- C4Cl4S3 (No. 2), at 2 GPa: r²SCAN+D3(BJ) electron effective mass m* 1.60 m0